DFT results

Formula, System, Theory, Net spin on all the B atoms [electrons], Net spin on all the C atoms [electrons], Net spin on all the P atoms [electrons], Net spin on all the Si atoms [electrons]
4H-silicon carbide, "B–P defect pair (B_{C}–P_{Si}), 4H, q = +1, S = 1/2, C(k) and Si(k) sites, approximately C1 symmetry", DD-PBE0 on HSE06 geometries, 0.28, 0.55, 0.01, 0.17